First-principles data

CdGeAsSb (space group Cc, No. 9); DFT (r2SCAN) (remark: without LO-TO splitting); maximum zone-center phonon frequency (no LO-TO splitting): 251 cm^-1
Nb3Mn (space group Cmmm, No. 65); HSE03 (remark: without LO-TO splitting); maximum zone-center phonon frequency (no LO-TO splitting): 255 cm^-1
CaCdBr2 (space group R-3m, No. 166); PET-OMAD-S (machine-learned potential) (remark: without LO-TO splitting); maximum zone-center phonon frequency (no LO-TO splitting): 244 cm^-1
ScCd2 (space group P6/mmm, No. 191), keeping the ScZn2 lattice; BEEF-vdW (remark: without LO-TO splitting); maximum zone-center phonon frequency (no LO-TO splitting): 271 cm^-1
ordered Ge0.25Sn0.75 (space group I-42d, No. 122); DFT (LDA) (remark: without LO-TO splitting); maximum zone-center phonon frequency (no LO-TO splitting): 229 cm^-1
MoRhCu2 (space group P4/mmm, No. 123); SG4 (remark: without LO-TO splitting); maximum zone-center phonon frequency (no LO-TO splitting): 246 cm^-1
Ga4NP2As (space group R3m, No. 160); GFN1-xTB (tight binding) (remark: without LO-TO splitting); maximum zone-center phonon frequency (no LO-TO splitting): 446 cm^-1
Co2PbGe2 (space group P-3m1, No. 164); SevenNet-l3i5 (machine-learned potential) (remark: without LO-TO splitting); maximum zone-center phonon frequency (no LO-TO splitting): 243 cm^-1
CaMg2NAs (space group P4/mmm, No. 123); DFT (PBEsol) (remark: without LO-TO splitting); maximum zone-center phonon frequency (no LO-TO splitting): 515 cm^-1
MgSnO3 (space group P2_1/m, No. 11); DFT (r2SCAN) (remark: without LO-TO splitting); maximum zone-center phonon frequency (no LO-TO splitting): 725 cm^-1
La2PdCu (space group P4/mmm, No. 123); MACE-MPA-0 (machine-learned potential) (remark: without LO-TO splitting); maximum zone-center phonon frequency (no LO-TO splitting): 90 cm^-1
SrIrGe2 (space group R-3m, No. 166); hybrid DFT (HSE06) (remark: without LO-TO splitting); maximum zone-center phonon frequency (no LO-TO splitting): 202 cm^-1